Task: estimate the HSE result for an O vacancy with added H and OH near the interface of SiO2 on Si0.75Ge0.25(001) strained to Si (in the Si0.75Ge0.25, 0.3 Å away from interface 1) (remark: one site in one model; shallow levels aren't counted; a lower structure may be missing).
Answer: thermodynamically stable charge state for all Fermi levels in the Si0.75Ge0.25 gap 0.00 e